{"compound": "La₃Mg₃Ir₂In", "space_group": "P6̄2m", "method": "r²SCAN", "heat of formation [eV per atom]": -0.55}
{"compound": "Cs₂Ag₂CaBr₆", "space_group": "C2/m", "method": "r2SCAN+rVV10", "heat of formation [eV per atom]": -1.50}
{"compound": "LiNpTiS₄", "space_group": "Imma", "method": "r²SCAN", "heat of formation [eV per atom]": -1.73}
{"compound": "TlMgBr₂Cl", "space_group": "P4/mmm", "method": "r2SCAN+rVV10", "heat of formation [eV per atom]": -1.53}
{"compound": "NH₅VSe₂O₇", "space_group": "P2₁/m", "method": "r2SCAN+U", "heat of formation [eV per atom]": -1.12}
{"compound": "PdAuAl", "space_group": "P1̄", "method": "r²SCAN", "heat of formation [eV per atom]": -0.55}
{"compound": "Y₅Te", "space_group": "Cm", "method": "r²SCAN", "heat of formation [eV per atom]": -0.41}
{"compound": "HfTi₅N₆", "space_group": "C2/m", "method": "r²SCAN", "heat of formation [eV per atom]": -1.92}
{"compound": "Ti₃V₃Ga₂", "space_group": "R32", "method": "r²SCAN", "heat of formation [eV per atom]": -0.28}
{"compound": "Ba4Mn2O7", "space_group": "Cmce", "method": "r2SCAN+U", "heat of formation [eV per atom]": -2.68}
{"compound": "Ba₂Rh₄Si₅", "space_group": "Cmcm", "method": "r²SCAN", "heat of formation [eV per atom]": -0.81}
{"compound": "RbScVBr6", "space_group": "P-31c", "method": "r2SCAN+U+rVV10", "heat of formation [eV per atom]": -1.70}
{"compound": "WPd₅Au₄", "space_group": "P4/mmm", "method": "r²SCAN", "heat of formation [eV per atom]": -0.08}
{"compound": "FrBiF₆", "space_group": "R3̄", "method": "r²SCAN", "heat of formation [eV per atom]": -2.39}
{"compound": "Ta₃Nb₂Mo", "space_group": "P2₁/m", "method": "r²SCAN", "heat of formation [eV per atom]": -0.07}
{"compound": "NaTlAl2Cl8", "space_group": "R-3", "method": "r2SCAN+rVV10", "heat of formation [eV per atom]": -1.85}